HSE06 ΔSCF on r2SCAN geometries run on monoclinic HfO2, As on the O site, charge -1, on the O site with 3 Hf at 2.04 to 2.14 Å, atom: As with 5 Hf at 2.43 to 3.07 Å and 8 O at 2.73 to 3.07 Å, part of the defect (remark: such values missed their lab check) finished: As 3d XPS chemical shift vs. As on the Hf site (q = +1) = -6.74 eV
r2SCAN+rVV10//rev-vdW-DF2 run on reaction Rh(C2H4)2(Cp)* → Rh(cyclo[CCHCHCHCH])(C2H4)2* + H* on Al/Rh-terminated RhAl(110) (remark: this method puts whole depositions too far uphill) finished: reaction energy relative to isolated adsorbed species, without coadsorbate interactions = -1.25 eV
r2SCAN+rVV10 run on ZrO2 (polar orthorhombic Pca2₁) doped with Sc on 6.25% of the cation sublattice and charge-balanced by vacancies on 1.56% of O sites, Zr30Sc2O63 SQS supercell, one configuration, matched to the polar phase's (111) plane at -1% biaxial strain, own lowest-energy orientation finished: cell volume per cation = 33.53 Å3, average in-plane stress (positive = tensile, negative = compressive) = -3.6 GPa
optB88-vdW//r2SCAN+rVV10 run on clean W(110) surface, reaction Hf(OtBu)4 → C16H35HfO4* + H* (by C-H scission; Hf(OtBu)4 = tetrakis(tert-butoxo)hafnium) at a full inhibitor layer of butanethiol (bound by BuSH → C4H9* + S* + ½ H2; 2.7 per nm²), less one molecule per cell,, lateral cell area: 1.48 nm² (remark: not checked against measurements) finished: apparent activation energy relative to the separated reactants = -0.62 eV, E_TS − E_IS, with the adsorbed state as initial state (IS) = 0.93 eV, ΔE‡ shift of the TS level by the inhibitor (inhibited − uninhibited, best site on each) = 1.73 eV, E(adsorbed products) − E(separated reactants) = -1.58 eV
binary-encounter-Bethe (BEB) theory on Hartree-Fock orbitals with an ωB97M-V threshold run on gaseous Sc(SiH3)Cl2, name: dichloro(silyl)scandium (remark: not checked against measurements; Hartree-Fock's electronic state may differ from DFT's) finished: σ_ion (total, electron impact, 10 eV) = 0.137 Å², σ_ion (total, electron impact, 12 eV) = 0.559 Å², σ_ion (total, electron impact, 15 eV) = 2.36 Å², σ_ion (total, electron impact, 20 eV) = 6.06 Å², σ_ion (total, electron impact, 30 eV) = 10.6 Å², σ_ion (total, electron impact, 50 eV) = 13.6 Å²
ωB97X-D3(BJ) run on gaseous Al2Cl6⁺, doublet, cation of: aluminium trichloride dimer finished: internuclear separation R(Al–Al) = 3.090 angstrom, minimum internuclear distance r_min(Al–Cl) = 2.044 angstrom
DD-RSH-CAM run on 2H-WSe2, Sc on the W site finished: minimum Sc–Se interatomic distance in charge state -3 = 2.59 angstrom, displacement of Sc from the lattice site in charge state -3 = 0.01 angstrom
DFT-r2SCAN run on Ge-I, As-O pair (As_Ge–O_i), at the experimental lattice parameters, charge state +1 (remark: such values missed their lab check; one k-point can split like atoms by about 0.3 eV) finished: Ge 2p BE shift vs. defect-free bulk in the initial-state approximation (single atom 3.6 Å from the defect centre, higher-valued of 2 environments at this distance) = 0.28 eV, Ge 2p binding energy shift from the defect-free crystal in the initial-state approximation, for one atom 3.7 Å from the defect centre (lower value of 2 site types at this distance) = 0.28 eV, Ge 2p BE shift vs. defect-free bulk in the initial-state approximation (single atom 3.7 Å from the defect centre, higher-valued of 2 environments at this distance) = 0.43 eV, ΔE_B(Ge 2p) w.r.t. perfect bulk (initial-state approx., 1 atom, 3.9 Å from defect center) = -0.02 eV, ΔE_B(Ge 2p) w.r.t. perfect bulk (initial-state approx., 1 atom, 4.0 Å from defect center) = 0.00 eV, ΔE_B(Ge 2p) w.r.t. perfect bulk (initial-state approx., 1 atom, 4.3 Å from defect center) = 0.24 eV
transition-state theory on r2SCAN+rVV10 run on bare Pt(111), reaction HfCp2Cl2 → Hf(C5H5)2Cl* + Cl* (HfCp2Cl2 = dichlorobis(cyclopentadienyl)hafnium), 1.07 nm² cell, gas at 10 Pa (remark: this method missed its lab check on sticking probabilities; a lower, reacted state exists; its electronic state is in doubt; the product can fall back, so it assumes a further step that takes 1 s; the saddle covers only part of the step; the saddle may be that of another motion) finished: log10 of the net rate per site in s⁻¹ at 150 °C, ignoring competing reactions = -0.4, log10 of the net rate per site in s⁻¹ at 250 °C, ignoring competing reactions = -0.2, log10 of the net rate per site in s⁻¹ at 350 °C, ignoring competing reactions = -1.4, log10 of the net rate per site in s⁻¹ at 450 °C, ignoring competing reactions = -3.1
LAK ΔSCF on r2SCAN geometries run on In-Ga-Zn oxide (amorphous, 2:1:1 metal atomic ratio), nearest metal to an H on metal at an O vacancy holding one H (charge +1) (remark: not checked against measurements; a learned potential made the glass; without the cell's charged background, about 0.2 eV higher per unit of positive charge) finished: mean Ga 2p core-level binding-energy shift over 7 Ga sites (relative to the Ga mean in the defect-free film) = 0.29 eV, min. ΔBE(Ga 2p) (7 Ga sites, vs. mean Ga BE of the defect-free film) = -0.11 eV, highest gallium 2p binding-energy shift among the 7 sites occupied by gallium, with that element's mean in the defect-free film taken as zero = 0.59 eV
PBE0-D3(BJ)/SMD//B3LYP-D4 run on rupture of the Ge–H bond in Ge(OH)3-H on reaction with F⁻ in aqueous medium, 3 additional explicit H₂O, etchant at 1 mol L⁻¹, associative reaction path (remark: this method missed its lab check; the change with temperature is unreliable; ωB97M-V's barriers for Ge and SiGe are far above those from measured etch rates) finished: log10 of the pseudo-first-order Eyring rate constant per bond in s⁻¹ at 80 °C and 1 mol/L etchant = -8.9
r2SCAN ΔSCF run on a-InGaZnO4 (low density, 5.53 g/cc), O atom (neighbours Ga at 1.76 Å (which has 4 O), Ga at 1.79 Å (4 O)), defect-free, melt-quenched sample 5 (remark: not checked against measurements; a learned potential made the glass) finished: O 1s XPS binding energy shift vs. the mean over O atoms in the defect-free film = -0.67 eV